Relaxed structures from a DFT study of the etch step (*Si)3SiH + OH(g) → (*Si)3Si• + H2O(g) (OH• taking H) on Si(111), with one H on each top Si atom

They can include metastable forms, forms that only their symmetry keeps from distorting, and reference structures, such as a clean host or a free molecule. Many lattices were held, and may come from another functional. Learned potentials proposed many of the starting structures, and made any amorphous part.

A slab (19 H, 1 O and 54 Si atoms, net moment 1 μB), relaxed in r2SCAN+rVV10 with the first 27 atoms held:
74
Lattice="11.531 0 0 -5.7655 9.9861 0 0 0 25" pbc="T T F"
H 1.922 1.11 6
H 5.765 1.11 6
H 9.609 1.11 6
H 0 4.438 6
H 3.844 4.438 6
H 7.687 4.438 6
H -1.922 7.767 6
H 1.922 7.767 6
H 5.766 7.767 6
Si 1.922 1.11 7.496
Si 5.765 1.11 7.496
Si 9.609 1.11 7.496
Si 0 4.438 7.496
Si 3.844 4.438 7.496
Si 7.687 4.438 7.496
Si -1.922 7.767 7.496
Si 1.922 7.767 7.496
Si 5.766 7.767 7.496
Si 0 0 8.28
Si 3.844 0 8.28
Si 7.687 0 8.28
Si -1.922 3.329 8.28
Si 1.922 3.329 8.28
Si 5.766 3.329 8.28
Si -3.844 6.657 8.28
Si 0 6.657 8.28
Si 3.844 6.657 8.28
Si 0 0.001 10.627
Si 7.688 0 10.628
Si -1.92 3.328 10.628
Si 1.922 3.328 10.632
Si 5.767 3.328 10.632
Si -3.839 6.66 10.624
Si -0.002 6.66 10.625
Si 3.844 6.658 10.632
Si -1.921 9.983 10.625
Si 0 2.218 11.418
Si 3.844 2.215 11.412
Si 7.691 2.218 11.414
Si -1.92 5.548 11.407
Si 1.919 5.549 11.412
Si 5.771 5.55 11.41
Si -3.843 8.877 11.408
Si 0.001 8.877 11.413
Si 3.845 8.878 11.414
Si 0.001 2.22 13.769
Si 3.841 2.205 13.77
Si 7.691 2.217 13.763
Si -1.916 5.55 13.754
Si 1.908 5.552 13.771
Si 5.782 5.557 13.767
Si -3.839 8.881 13.756
Si 0.001 8.876 13.764
Si 3.845 8.879 13.765
Si 3.849 4.441 14.419
Si 1.917 1.105 14.536
Si 5.771 1.108 14.528
Si 9.612 1.11 14.529
Si -0.007 4.436 14.537
Si 7.7 4.436 14.52
Si -1.922 7.767 14.519
Si 1.925 7.771 14.529
Si 5.771 7.777 14.522
H 1.923 1.09 16.028
H 5.766 1.108 16.023
H 9.609 1.108 16.024
H -0.019 4.447 16.028
H 7.711 4.445 16.015
H -1.926 7.763 16.015
H 1.922 7.766 16.024
H 5.784 7.781 16.017
H 2.828 3.965 16.859
O 2.267 3.639 17.577
H 2.762 3.847 18.375

A slab (19 H, 1 O and 54 Si atoms, net moment 1 μB), relaxed in r2SCAN+rVV10 with the first 27 atoms held:
74
Lattice="11.531 0 0 -5.7655 9.9861 0 0 0 25" pbc="T T F"
H 1.922 1.11 6
H 5.765 1.11 6
H 9.609 1.11 6
H 0 4.438 6
H 3.844 4.438 6
H 7.687 4.438 6
H -1.922 7.767 6
H 1.922 7.767 6
H 5.766 7.767 6
Si 1.922 1.11 7.496
Si 5.765 1.11 7.496
Si 9.609 1.11 7.496
Si 0 4.438 7.496
Si 3.844 4.438 7.496
Si 7.687 4.438 7.496
Si -1.922 7.767 7.496
Si 1.922 7.767 7.496
Si 5.766 7.767 7.496
Si 0 0 8.28
Si 3.844 0 8.28
Si 7.687 0 8.28
Si -1.922 3.329 8.28
Si 1.922 3.329 8.28
Si 5.766 3.329 8.28
Si -3.844 6.657 8.28
Si 0 6.657 8.28
Si 3.844 6.657 8.28
Si 3.853 0.005 10.624
Si 7.689 0.005 10.629
Si 11.524 0.003 10.622
Si -1.911 3.323 10.637
Si 1.922 3.33 10.637
Si 5.754 3.321 10.639
Si 7.69 6.641 10.608
Si 0.007 6.659 10.628
Si 3.839 6.659 10.628
Si -3.842 8.873 11.35
Si 0.017 2.209 11.442
Si 7.689 2.224 11.418
Si 1.924 5.547 11.429
Si -1.918 5.552 11.399
Si 5.767 5.551 11.396
Si 0.005 8.879 11.416
Si 3.842 8.878 11.416
Si 3.826 2.21 11.453
Si -1.926 5.575 13.739
Si 5.779 5.576 13.734
Si -3.84 8.834 13.657
Si 0.005 2.208 13.803
Si 3.852 2.22 13.819
Si 7.689 2.239 13.769
Si 1.927 5.539 13.784
Si 0.012 8.89 13.767
Si 3.836 8.887 13.767
Si 5.784 1.116 14.549
Si 9.6 1.117 14.538
Si -0.027 4.457 14.52
Si 3.882 4.471 14.534
Si 7.691 4.468 14.513
Si -1.93 7.801 14.497
Si 1.923 7.763 14.531
Si 5.781 7.8 14.496
Si 1.929 1.575 15.016
H 1.878 0.237 15.685
H 5.802 1.102 16.044
H 9.589 1.107 16.035
H -0.09 4.498 16.012
H 3.956 4.534 16.021
H 7.688 4.478 16.008
H -1.982 7.806 15.992
H 1.924 7.776 16.026
H 5.833 7.804 15.99
O 2.024 2.641 16.304
H 1.435 2.469 17.046

A slab (19 H, 1 O and 54 Si atoms, net moment 1 μB), relaxed in r2SCAN+rVV10 with the first 27 atoms held:
74
Lattice="11.531 0 0 -5.7655 9.9861 0 0 0 25" pbc="T T F"
H 1.922 1.11 6
H 5.765 1.11 6
H 9.609 1.11 6
H 0 4.438 6
H 3.844 4.438 6
H 7.687 4.438 6
H -1.922 7.767 6
H 1.922 7.767 6
H 5.766 7.767 6
Si 1.922 1.11 7.496
Si 5.765 1.11 7.496
Si 9.609 1.11 7.496
Si 0 4.438 7.496
Si 3.844 4.438 7.496
Si 7.687 4.438 7.496
Si -1.922 7.767 7.496
Si 1.922 7.767 7.496
Si 5.766 7.767 7.496
Si 0 0 8.28
Si 3.844 0 8.28
Si 7.687 0 8.28
Si -1.922 3.329 8.28
Si 1.922 3.329 8.28
Si 5.766 3.329 8.28
Si -3.844 6.657 8.28
Si 0 6.657 8.28
Si 3.844 6.657 8.28
Si -0.005 0.007 10.623
Si 3.848 0.005 10.623
Si 7.688 0.009 10.629
Si -1.905 3.323 10.641
Si 1.922 3.33 10.636
Si 5.751 3.32 10.641
Si 7.687 6.64 10.606
Si 0.001 6.667 10.626
Si 3.841 6.665 10.627
Si -3.844 8.869 11.347
Si 7.69 2.228 11.419
Si -1.92 5.553 11.401
Si 1.921 5.554 11.41
Si 5.764 5.551 11.399
Si 0.003 8.886 11.417
Si 3.843 8.885 11.416
Si 0.023 2.211 11.458
Si 3.823 2.209 11.455
Si -1.933 5.592 13.743
Si 5.786 5.591 13.741
Si -3.843 8.828 13.651
Si 0.021 2.217 13.826
Si 3.836 2.217 13.823
Si 7.693 2.243 13.77
Si 1.918 5.559 13.757
Si 0.007 8.903 13.769
Si 3.838 8.902 13.767
Si 9.606 1.13 14.55
Si -0.031 4.474 14.505
Si 3.877 4.477 14.487
Si 7.692 4.47 14.519
Si -1.933 7.814 14.503
Si 1.923 7.777 14.524
Si 5.777 7.812 14.503
Si 5.781 1.132 14.551
Si 1.931 1.609 15.086
H 1.913 0.245 15.682
H 5.802 1.114 16.045
H 9.579 1.108 16.044
H -0.044 4.524 16
H 3.888 4.525 15.986
H 7.689 4.48 16.014
H -1.986 7.819 15.997
H 1.925 7.768 16.019
H 5.828 7.813 15.997
H 2.115 3.443 16.449
O 1.939 2.498 16.488
